DFT results

With DFT-PBEsol, we obtain for BaCa3Te4 (space group P4/mmm) an atomic volume of 34.3 Å³/atom. Calculations on Al₅GaP₆ (space group No. 115) with DFT-r2SCAN yield a lowest zone-center optical phonon frequency (negative if imaginary) of 89.22 cm-1, a mean κ_lat (T = 300 K) of 52.20 W m-1 K-1, an in-plane (⊥ c) lattice thermal conductivity at 300 K of 60.78 W m-1 K-1, a lattice thermal conductivity in the c direction at 300 K of 35.04 W m-1 K-1 and a κl,avg (300 K, no isotope scattering) of 52.87 W m-1 K-1.